DFT results

Within r2SCAN with spin–orbit coupling, ordered AgIn0.5Ga0.5O2 (space group P-3m1) (remark: The undoped crystal's own electrons and holes change the coefficient by 10 μV/K or more up to 10¹⁸ per cm³ at 600 K and up to 10¹⁹ at 900 K, and the second set's often at heavier doping and lower temperature too. Those values, of which some even have their sign reversed, hang on the gap, and on giving electrons and holes the same relaxation time. r2SCAN usually makes a gap too narrow. HSE06 gives these bands a gap of 1.74 eV) is found to have an intrinsic conductivity normalised by the relaxation time τ at 600 K of 0.0046 ×10¹⁸ per Ω m s and an intrinsic conductivity normalised by the relaxation time τ at 900 K of 0.11 ×10¹⁸ per Ω m s.
Co8Al (space group I4/mmm) was studied in r2SCAN meta-GGA, where its phonon contribution to the Helmholtz free energy (T = 50 K) equals 41 meV/atom, its phonon contribution to the Helmholtz free energy (T = 100 K) equals 39 meV/atom, its phonon contribution to the Helmholtz free energy (T = 200 K) equals 27 meV/atom, its phonon contribution to the Helmholtz free energy (T = 298 K) equals 4 meV/atom, its phonon contribution to the Helmholtz free energy (T = 600 K) equals -106 meV/atom and its phonon contribution to the Helmholtz free energy (T = 1000 K) equals -310 meV/atom.
RhGaSr3O6 (space group R-3c) (evaluated at temperature T = 300 K) was studied in r2SCAN meta-GGA, where its median mean free path (MFP) of heat-conducting phonons equals 20 nm, its median group velocity of heat-carrying phonons equals 3.2 km/s and its median lifetime of the phonons responsible for heat conduction equals 5.2 ps.
Within r2SCAN meta-GGA, In2Mg5 (space group Ibam) is found to have a pressure coefficient of the highest-frequency mode of 9.6 cm-1/GPa, a mode gamma of the highest-energy phonon of 1.53, a lowest mode Grüneisen constant from 50 cm-1 upwards of 1.1 and a bulk modulus B of 45 GPa.